First-principles data

Within r²SCAN, a V_{Ni}[0] center in La2RhNiB2N2 [P-4m2, #115] (32-atom supercell) is found to have a DOS near EF (about ±0.4 eV) of 0.330 states/eV per atom.
The (10-10) face of Cu2Al intermetallic [P-3m1, #164] (film 14.2 angstroms in thickness) was studied in HSE (remark: doubtful: the cells may differ in a second way, such as a distortion that only some of them made, so their differences needn't come from the stated change), where its DOS near EF (about ±0.2 eV) equals 0.244 states/eV per atom.
A (100) film of mercury zinc selenide HgZnSe2 (~11 Å thick ({10-10} of the parent hexagonal lattice)) was studied in r²SCAN, where its valence band maximum below the vacuum level equals 5.71 eV.
Cu4Hg2Sn2Te7I [P1, #1] (near configuration) was studied in r2SCAN+SOC (remark: doubtful: it includes the strain energy of another functional's geometry), where its defect–defect interaction energy (negative if attractive) equals -0.175 eV.
Within HISS, magnesia [P6_3mc, #186] is found to have a calculated band gap of 6.26 eV. In the lab, MgO (rock salt, Fm-3m) shows a band gap of 7.7 eV.
Within MS-PBEl, a sheet of zirconium rhenium selenide ZrReSe4 [C2/m, #12] (2-layer-thick film) is found to have a work function Φ of 5.32 eV.
Within GGA-PBEsol, W substituting for Mo in ZrMo2B4 [C2/m] (1 in 10) is found to have a ΔE_sub of 0.16 eV.
Within DFT-LDA, KClF2 [R-3m, #166] (remark: doubtful) is found to have a reciprocal of the direction-averaged inverse hole effective mass of 3.359 m_0.